First-principles data

[rVV10] HfMn2S6 [#164]: stiffness matrix element C44 = 12.22 GPa, max. atomic spin moment m_s = 2.944 μ_B, ν_VRH = 0.229
[PBEsol] SrMg2AsP [#156], 3 + 3 superlattice: formation energy per atom = -0.96 eV atom⁻¹
[r²SCAN] Pd3Cu5 [Cmmm], +0.8% uniaxial strain along [001]: softest optical mode frequency at q = 0 (negative if unstable) = 69.76 cm-1
[r²SCAN+D3(BJ)] CO2 [R-3m]: softest optical mode frequency at q = 0 (negative if unstable) = 160.1 cm-1